First-principles data

Within MS2, zinc-blende gallium monoarsenide is found to have a ν_H of 0.250, an empirical-model Hv of 6.733 GPa, a v_L (polycrystal) of 5.059 km s⁻¹, a transverse sound velocity v_t of the polycrystalline aggregate of 2.921 km s⁻¹ and a Debye temperature from elastic wave velocities of 339.6 K. When GaAs (F-43m) is measured, the Poisson's ratio is 0.29 (sphalerite), the Knoop hardness is 750 kgf/mm² (50 g load), the longitudinal speed of sound is 5.24 km/s, the transverse speed of sound is 3.35 km/s (300 K) and the Debye temperature is 360 K (300 K).
Ruddlesden-Popper Sr2ZrO4 (I4/mmm) was studied in r2SCAN meta-GGA, where its lattice parameter a equals 4.123 Å, its c-axis lattice parameter equals 12.78 Å, its ρ_calc equals 5.051 g/cm^3, its average nearest-neighbor distance equals 2.172 Å, its minimum first-shell distance around Sr equals 2.401 Å and its maximum distance from Sr to its first-shell neighbors equals 2.401 Å.
FeCo3 (Pmmm) was studied in SCAN, where its total magnetic moment per atom equals 2.00 μB per atom.
yttrium orthoniobate (YNbO₄) (P4̄m2) was studied in DFT (PBE), where its m_h* (harmonic average over directions) equals 1.459 m0.
Ni2AsBi (P-6m2) (-1.5% biaxial strain in the (0001) plane) was studied in DFT (PBEsol), where its density of states within about 0.2 eV of the Fermi energy equals 0.571 states/eV per atom, its mean Fermi speed equals 5.822 10⁵ m/s, its E_strained − E_unstrained equals 2.608 meV per atom and its mean in-plane stress σ_∥ (positive = tensile) equals -1.650 GPa.
YInN₂ (P4/nmm) was studied in PET-OMAD-S (machine-learned potential), where its elastic stiffness c44 equals 110.8 GPa, its ν_H equals 0.235, its v_L (polycrystal) equals 6.450 km s⁻¹, its transverse sound velocity v_t of the polycrystalline aggregate equals 3.795 km s⁻¹ and its Debye temperature from elastic wave velocities equals 526.1 K.
Within PBE+U, GdPtGe₂ (Immm) is found to have a mean atomic volume of 20.0 Å³/atom.
CsCoGeO4 (Pna21) was studied in PBE+U, where its maximum atom-resolved spin moment equals 3.030 Bohr magnetons.